CH$_{2}$C(O)O* on Rh(100) by optB88-vdW//rev-vdW-DF2 (remark: the same calculation in rev-vdW-DF2 missed its lab check) → formation energy (against CH4(g), H2O(g) and H2(g)) 1.71 eV
Zn substituting for Hf near the a-HfO$_{2}$/a-InGa$_{3}$Zn$_{2}$O$_{8}$ interface, interface 1, 1.0 Å into amorphous HfO$_{2}$, O coordination 5, Fermi energy at the top of the a-InGa$_{3}$Zn$_{2}$O$_{8}$ valence band, referenced to hcp Zn and hcp Hf by DFT-r2SCAN (remark: one site in one model; not converged with the cell's size; not checked against measurements) → formation energy (charge -2) 10.79 eV
N replacing O near the interface between an Al$_{2}$O$_{3}$ overlayer and Al$_{0.25}$Ga$_{0.75}$N(0001), 1.0 Å into the amorphous Al2O3 from interface 1, the Ga face, (0001), of Al0.25Ga0.75N against Al2O3, at a site bonded to 2 Al + 1 Ga, Fermi level at the VBM of Al0.25Ga0.75N, against N2 molecules and O2 molecules by DFT-HSE06 (remark: one site in one model; not checked against measurements) → formation energy (charge 0) 4.72 eV, formation energy (charge -1) 7.14 eV
surface-bound CH$_{3}$N(CH$_{2}$)CH$_{3}$ on aluminum-terminated NiAl(100) by rev-vdW-DF2 (remark: this method missed its lab check) → formation energy (against CH4(g), NH3(g) and H2(g)) 1.25 eV